Y2Mn2Ga2B (C2/m) | LDA (remark: doubtful: it includes the strain energy of another functional's geometry) | formation energy -0.38 eV per atom
SrMgZn2Si2 (P-3m1) | PBEsol | formation energy -0.27 eV per atom
Ti4CoNi3 (Amm2) | PBEsol | formation energy -0.40 eV per atom
Li6Sn2SiF18 (P3) | r2SCAN | formation energy -3.10 eV per atom
CsRbSrSe2O8 (R3m) | HSE06 | formation energy -1.59 eV per atom
V2WSi6 (C222) | vdW-DF3-opt1 (remark: doubtful: it includes the strain energy of another functional's geometry) | formation energy -0.42 eV per atom
Ga3BiSb2Se6Te3 (P31m) | r2SCAN+D3(BJ) | formation energy -0.33 eV per atom
ScGe2Sb3Te8 (Cm), sheet, 1 layer | r2SCAN (remark: doubtful: it includes the strain energy of another functional's geometry) | formation energy -0.13 eV per atom